Crystal	Symmetry	Case	Functional	Remark	Result	lab value
(0001) hexagonal GeO2 surface	-	7.6 Å thick film	HSE06@PBE	-	computed band gap 4.56 eV	bulk GeO2 (hexagonal, quartz type, P3121): band gap 6.6 eV
AlBAs2	-	(11-20) film, about 9 Å thick ({110} on the underlying cubic axes)	DFT-PBEsol	-	electron affinity 4.56 eV	-
W2Mo2Se7Te	Pm	-	DFT (LDA)	doubtful: it includes the strain energy of another functional's geometry	formation energy -0.59 eV/atom	-
alpha-V2O5	Pmmn	(010) surface, 17.3 Å film	DFT (LDA)	doubtful: it includes the strain energy of another functional's geometry	surface energy 0.97 J/m2	-
(100) monoclinic NiCu6 surface	C2/m	8.4 Å thick film	MS2	doubtful: it includes the strain energy of another functional's geometry	surface energy 1.94 J/m2	-
trigonal BaSr2Ti2SnO9	P3m1	-	DFT-PBE	-	shear modulus (Hill average) 96.38 GPa; Young's modulus (Hill average) 239.7 GPa; highest zone-centre vibration of the computed cell 759.5 cm⁻¹; Poisson's ratio (Hill average) 0.244; longitudinal speed of sound in a polycrystal 7.064 km/s; transverse speed of sound in a polycrystal 4.112 km/s	-
CoPdSi2	P21	-	PET-OMat-S (machine-learned potential)	without LO-TO splitting	highest zone-center phonon 353 cm-1	-
(11-20) trigonal GeSi5 surface	P3m1	film thickness: 7.7 Å, termination: H	HSE06@PBE	-	ionization potential 5.08 eV	-
cubic CsK3	Fm-3m	-	WC	doubtful: the pseudopotential, basis or grid may have caused an error	density of states within about 0.4 eV of the Fermi level 0.721 states/eV per atom; energy of mixing from Cs and K in the Im-3m structure -7.077 meV/atom	-
(0001) corundum-type Ga2O3 surface	-	9.0 Å thick film	DFT-PBEsol	-	mean distance to the nearest neighbour 1.880 Å; distance between the film's outermost nuclei 6.846 Å; shortest distance between two atoms 1.782 Å	-
(11-20) trigonal MgZnTe2 surface	P3m1	6.6 Å thick film	DFT-PBEsol	-	mean distance to the nearest neighbour 2.633 Å; distance between the film's outermost nuclei 4.901 Å; shortest distance between two atoms 2.563 Å	-
monoclinic H4MnO2Cl2	C2/m	-	DFT (LDA)	not the ground state	largest spin moment on one atom 4.797 μB	-
(110) zinc-blende CdS surface	F-43m	14.6 Å thick film	PBE0@PBE	-	computed band gap 2.95 eV	bulk CdS (sphalerite, F-43m): band gap 2.42 eV (298 K)
(10-10) hexagonal MoB2 surface	P6_3/mmc	10.1 Å thick film	DFT-PBEsol	-	work function 4.49 eV	-
Tl2SnF6	P-3m1	-	HSE06@PBE	-	computed band gap 5.63 eV	-
PbSnTe2	R-3m	(11-20) surface, 9.0 Å film	DFT-HSE06	-	ionization potential 4.83 eV	-